First-principles data

Within r2SCAN, the (10-10) facet of Sn3Ru2Ti3 (space group P-62m) (6.3 Å thick layer) is found to have a mean distance to the nearest neighbour of 2.576 Å, a distance between the film's outermost nuclei of 4.687 Å and a shortest distance between two atoms of 2.439 Å.
Within r2SCAN, the (110) surface of Y3PdAg2 (space group P4/mmm) (10.0 Å film) is found to have a mean distance to the nearest neighbour of 2.933 Å, a distance between the film's outermost nuclei of 7.767 Å and a shortest distance between two atoms of 2.827 Å.